Zn migration by the vacancy mechanism in HfC (Fm-3m) (on C's site, paired with a vacancy of C) was studied in RPBE on r2SCAN geometries (remark: the same calculation in r2SCAN missed its lab check), where its Q at fixed vacancy concentration equals 3.36 eV.
Vacancy-assisted Pd migration in iridium monosilicide (Pnma) (substitutional on the Ir site, paired with an Ir vacancy, b < a < c setting) was studied in PBEsol on r2SCAN geometries (remark: the same calculation in r2SCAN missed its lab check; an upper bound), where its Q at fixed vacancy concentration equals 3.05 eV.
Mn migration by the vacancy mechanism in RuSi (Pm-3m) (on Si's site, paired with a vacancy of Si) was studied in RPBE on r2SCAN geometries (remark: the same calculation in r2SCAN missed its lab check; may not be converged with the cell's size), where its Q at fixed vacancy concentration equals 2.94 eV.
Vacancy-assisted Rh migration in Ni2Al3 (P-3m1) (substituting for Ni, as a complex with a vacant Ni site) was studied in RPBE on r2SCAN geometries (remark: the same calculation in r2SCAN missed its lab check), where its Q at fixed vacancy concentration equals 2.46 eV.
Pt migration by the vacancy mechanism in Ti2CN (I41/amd) (an ordered alloy, on Ti's site, paired with a vacancy of Ti) was studied in optB86b-vdW on r2SCAN geometries (remark: the same calculation in r2SCAN missed its lab check), where its Q at fixed vacancy concentration equals 3.30 eV.
Au migration by the vacancy mechanism in TiB2 (P6/mmm) (on Ti's site, paired with a vacancy of Ti) was studied in RPBE on r2SCAN geometries (remark: the same calculation in r2SCAN missed its lab check; may not be converged with the cell's size; an upper bound), where its Q at fixed vacancy concentration equals 4.51 eV.
Nb migration by the vacancy mechanism in VN (P-6m2) (on V's site, paired with a vacancy of V) was studied in PBEsol on r2SCAN geometries (remark: the same calculation in r2SCAN missed its lab check), where its Q at fixed vacancy concentration equals 2.41 eV.
Vacancy-assisted Bi migration in titanium trialuminide (I4/mmm) (substituting for Al, as a complex with a vacant Al site) was studied in optB86b-vdW on r2SCAN geometries (remark: the same calculation in r2SCAN missed its lab check; an upper bound), where its Q at fixed vacancy concentration equals 0.41 eV.